Simulation summary

Task: estimate the PBEsol result for tetragonal Hf₄NiSi(101) surface in P4/mcc (t_film = 4.0 Å).
Answer: N(E) within ~0.2 eV of E_F 0.950 states/eV per atom

Task: estimate the r2SCAN result for the neutral point defect Si_Ge in hexagonal Ge₂Ni₃SiTi₃ in P6̄2m (27-atom supercell).
Answer: N(E) within ~0.4 eV of E_F 0.648 states/eV per atom

Task: estimate the HLE17 result for cubic HfS₂(001) surface in Fd3̄m (t_film = 5.1 Å).
Answer: E_vac − E_VBM 7.36 eV

Task: estimate the HSE06 result for the neutral point defect Hf_Au in orthorhombic Al₃Au₂Hf₂RhZr in Amm2 (relative to the pure elements, supercell of 36 atoms) (remark: doubtful: it includes the strain energy of another functional's geometry).
Answer: ΔE_f 3.73 eV

Task: estimate the HSE06 result for orthorhombic Co₅Mn₆Ni(001) surface in Immm (t_film = 18.0 Å).
Answer: work function 3.99 eV

Task: estimate the r2SCAN+D3(BJ) result for a freestanding sheet of monoclinic Hf₂Se₅Te₃Ti₂ in Pm (number of layers: 3).
Answer: work function 5.11 eV

Q: What does r2SCAN give for cubic AgBiSr(110) surface in F4̄3m (t_film = 5.0 Å)?
A: The surface energy σ is 0.61 J m-2.

Task: estimate the PBEsol result for the (010) surface of BaYNO in Pca21 (8.4 Å film).
Answer: surface energy σ 0.36 J m-2